First-principles data

Calculations on the aqueous cleavage of the Si-O bond of Si(OH)2-O in the ring Si(OH)2O(SiH2O) (a cluster model of strained SiO2) by HO2⁻ (keeping its O-O bond) (3 extra explicit H2O, [etchant] = 1 M, associative pathway) with ωB97M-V/C-PCM//B3LYP-D4 (remark: this method missed its lab check) yield a ΔG of the reactant complex vs. separated reactants (25 °C) of -32.4 kJ/mol, a ΔG‡(TS1) vs. separated reactants (Si–O formation, 25 °C) of 3.4 kJ/mol, a ΔG<sub>IM</sub> relative to the sum of the isolated reactants (adduct intermediate, T = 25 °C) of -53.8 kJ/mol, a ΔG of TS2 vs. separated reactants (Si–O cleavage, 25 °C) of -52.4 kJ/mol and a Gibbs free energy of the product complex relative to the separated reactants at 25 °C of -104.1 kJ/mol. With r2SCAN+rVV10, we obtain for the reaction B-O + HCl → B-Cl + H-O of one molecule with one B-O bond in BSG dielectric containing four boron atoms per 15 silicon atoms (represented by Si<sub>30</sub>B<sub>8</sub>O<sub>72</sub>) (at a representative 1.37 Å B–O bond, attacked B coordinated by 3 O, leaving O by 1 B and 1 Si, B–O–Si angle 131°) (remark: the glass is a bond-switching model; the highest of 2 saddles) a computed Γ-point band gap of the cell at the transition state of 5.30 eV. Calculations on MoOCl<sub>4</sub>* → MoOCl<sub>3</sub>* + Cl* on tetragonal MoSi<sub>2</sub>(112), Si-terminated, 6.5 CH<sub>3</sub> nm⁻² precoverage (A = 1.24 nm²) with harmonic transition-state theory on RPBE//rev-vdW-DF2 (remark: the surface itself rearranges; the layer rearranges into a higher form than its reference, and a lower one may exist; an adsorbed state may be short-lived; the layer has a lower arrangement that the search missed; the barrier may be too high, as the path starts above the reactants' lowest state; may include a further rebuilding of the surface; may be too fast, as any rise to the separated fragments isn't counted; the reactant is unbound in this method, so this means little) yield a log10(k<sub>f</sub>/s⁻¹) at 200 °C of 5.3, a log10(k<sub>f</sub>/s⁻¹) at 300 °C of 6.5 and a log10(k<sub>f</sub>/s⁻¹) at 400 °C of 7.4. With harmonic transition-state theory on optB88-vdW//rev-vdW-DF2, we obtain for the elementary step TaBr<sub>5</sub>* → TaBr<sub>4</sub>* + Br* on the Si termination of TaSi<sub>2</sub>(10-12) at 6.5 nm⁻² I precoverage (A = 1.53 nm²) (remark: the same calculation in rev-vdW-DF2 missed its lab check on clean surfaces' barriers; the surface itself rearranges; an adsorbed state may be short-lived; the layer rearranges into a higher form than its reference, and a lower one may exist; the search may have missed a lower arrangement of the layer; only an estimate, as no saddle converged; may be too fast, as any rise to the separated fragments isn't counted) a log10(k<sub>f</sub>/s⁻¹) at 200 °C of -4.2, a log10(k<sub>f</sub>/s⁻¹) at 300 °C of -1.2 and a log10(k<sub>f</sub>/s⁻¹) at 400 °C of 0.9. With rev-vdW-DF2, we obtain for the reaction 3 Ni(tmeda)Cl2(g) + 1/2 [AlCl3]2(g) + 9/2 H2(g) → Ni3Al(s) + 3 tmeda(g) + 9 HCl(g) (tmeda: tetramethylethylenediamine) (remark: this method missed its lab check, putting depositions too far uphill) an electronic contribution to the reaction energy of 3.83 eV, a reaction free energy ΔG(T = 200 °C, p<sub>i</sub> = 1 bar for each gas) of 0.13 eV, a reaction free energy ΔG(T = 300 °C, p<sub>i</sub> = 1 bar for each gas) of -0.57 eV and a reaction free energy ΔG(T = 400 °C, p<sub>i</sub> = 1 bar for each gas) of -1.27 eV. With rev-vdW-DF2, we obtain for SiH2CH3 adsorbed on Si-terminated MnP-type RhSi(011) (axes b < a < c) precovered with 4.4 PF3 per nm² (A = 1.58 nm²) a nearest surface Rh distance from adsorbate Si of 2.32 Å, a shortest bond from adsorbate Si to surface Si of 2.66 Å, a nearest surface Si distance from adsorbate H of 1.66 Å, a longest C–H bond in the adsorbed species of 1.10 Å, an intra-adsorbate C–Si bond length of 1.87 Å and a longest Si–H bond in the adsorbed species of 1.72 Å. Calculations on a freestanding ZrO<sub>2</sub> membrane with (201) faces and 8 cation layers, derived from the antipolar orthorhombic Pbca polymorph (6 adsorbed H<sub>2</sub>O per face per 75 Å² surface unit cell, indices based on a 10.1 × 5.3 × 5.1 Å unit cell) with r2SCAN+rVV10 (remark: not checked against measurements; some molecules are loosely bound and turn easily; sensitive to the arrangement of H; the k-mesh can miss a band edge) yield an E<sub>ea</sub> relative to the bulk conduction-band edge (mean of both sides) of 2.76 eV. Calculations on ruthenium as a solute on the (111) face of rhodium (Rh) in Fm-3m (unreconstructed vicinal (332), close-packed B-type steps (triangular microfacet), terrace width 12.3 Å, one Ru per 8.0 Å of step length, Ru adatom at an hcp terrace site) with GGA-PBEsol (remark: converged only to about 0.04 eV) yield a ΔΦ relative to the clean surface of -0.33 eV. Calculations on the etch step (*Br)(*OH)GaBr2 → the surface without it + GaBr3(g) (GaBr3 leaving; once the site has reacted with 3 HBr) on bare amorphous InGaZnO4 (at the Ga that starts bonded to O at 1.93, Br at 2.28, Br at 2.28 and Br at 2.39 Å, whose 1.93 Å bond breaks, 1.16 nm² cell) with rev-vdW-DF2//r2SCAN+rVV10 (remark: not checked against measurements; one patch of a glass that a learned potential made) yield a reaction energy E<sub>rxn</sub> with the separated products as the final state of 1.97 eV and a desorption energy of the gas-phase product of 1.89 eV. With RPBE on r2SCAN+rVV10 geometries, we obtain for a polar Pca2_1 HfO<sub>2</sub>(001) slab between the (110) faces of two molybdenum electrodes shorted together (8 cation planes thick, bcc Mo strained to fit the film, abrupt single-domain model, polarization counted from cubic fluorite, with 1/2 H added for each outermost cation at its top interface, at the bottom electrode) (remark: the same calculation in r2SCAN+rVV10 missed its lab check; includes any change in the interface's bonding) a ferroelectric modulation of the electron barrier height (polarisation away from minus towards the electrode) of -0.41 eV. Calculations on an N atom (bonded to 2 C and Hf, and to Ga of the surface; N-C 1.49 to 1.50 Å, N-Hf 2.20 Å, N-surface Ga 2.02 Å) of intact adsorbed HfCp(NMe2)3 on pristine β-Ga<sub>2</sub>O<sub>3</sub>(010) (adsorbed at an areal density of 0.73/nm²) with PBEsol ΔSCF on r2SCAN+rVV10 geometries (remark: not checked against measurements; the surface is metastable, as it has a lower form; partly dissociated, with a bond stretched by over 18%; a bond of the surface opens) yield a N 1s binding-energy shift relative to gas-phase HfCp(NMe2)3 (N bonded to 2 C and Hf), averaged over 3 atoms of this kind of 1.84 eV. With r²SCAN, we obtain for O_i near the amorphous SiO<sub>2</sub>/amorphous InGaZnO<sub>4</sub> interface, model 2 (d = 1.9 Å from interface 2 into a-SiO<sub>2</sub>, bonding: 1 O (q = +1), 1 In + 1 Si (q = -2)) (remark: one site in one model; shallow levels aren't counted; includes a wider rearrangement of the stack; the defect moves or rebonds away from this site) an equilibrium trap charge state with E<sub>F</sub> at E<sub>v</sub> of a-InGaZnO<sub>4</sub> of 1 e and a stable charge state at the CBM of amorphous InGaZnO<sub>4</sub> of -2 e. With HSE06 on r2SCAN geometries, we obtain for Cr substituting for Si at the 30° Shockley partial in silicon (Si) in Fd-3m (Burgers vector 1/6⟨112⟩, line along ⟨110⟩, glide plane (111), core structure: glide set, with its core atoms paired along the line, one defect per 15.4 Å of line) (remark: not checked against measurements) a thermodynamically stable defect charge state at the core, midgap Fermi level of -1 e, a most stable charge state in the bulk with the Fermi level at mid-gap of 0.00 e, a core-site defect level (0/-1) above bulk E<sub>v</sub> of 0.50 eV and a charge transition level ε(0/-1) in the bulk, relative to the VBM of 0.88 eV. With LAK on r2SCAN geometries, we obtain for an O atom (bonded to 4 In at 2.07 to 2.31 Å) in amorphous In-Ga oxide (In:Ga = 2:1) (defect-free, quenched sample 5) (remark: such values missed their lab check; a learned potential made the glass) a ¹⁷O C_Q of 2.36 MHz. Calculations on the reaction N-Zr(NH2)2(NMe2)* + NH3 → N-Zr(NH2)3* + HNMe2 (co-reactant's ligand exchange; following N-H* + Zr(NMe2)4 → N-Zr(NMe2)3* + HNMe2 and then N-Zr(NMe2)3* + NH3 → N-Zr(NH2)(NMe2)2* + HNMe2 and then N-Zr(NH2)(NMe2)2* + NH3 → N-Zr(NH2)2(NMe2)* + HNMe2; the grafted Zr is bonded to one N, one NH and one NH2 of the surface) on β-Si3N4(0001) with 6.0 NH2 and 6.0 NH per nm² (1.50 nm² cell) with transition-state theory on RPBE//r2SCAN+rVV10 (remark: r2SCAN+rVV10 missed its lab check on barriers) yield a log10 of the number of barrier crossings per second per free site from the gas at 1 Torr and 100 °C of -7.6, a log10 of the number of barrier crossings per second per free site from the gas at 1 Torr and 200 °C of -5.6, a log10 of the number of barrier crossings per second per free site from the gas at 1 Torr and 300 °C of -4.2, a log10 of the number of barrier crossings per second per free site from the gas at 1 Torr and 400 °C of -3.3, a log10(k/s⁻¹) from the adsorbed state at 100 °C of -1.1 and a log10(k/s⁻¹) from the adsorbed state at 200 °C of 1.8. Calculations on the Si-O bond of Si(OH)<sub>2</sub>-O in the Si(OH)<sub>2</sub>O(SiH<sub>2</sub>O)<sub>3</sub> ring broken by aqueous H<sub>3</sub>PO<sub>4</sub> plus H<sub>3</sub>O⁺, as a cluster model of SiO<sub>2</sub> (microsolvated by 3 additional H2O, c(preassociated etchant) = 1 mol/L, associative path) with ωB97M-V/SMD//B3LYP-D4 (remark: this method missed its lab check) yield a Gibbs free energy barrier at 25 °C (largest rise from the reactants or any preceding minimum) of 70.0 kJ/mol and a base-10 logarithm of the per-bond Eyring rate in s⁻¹ at 25 °C and a pre-associated etchant concentration of 1 mol L⁻¹ of 0.5.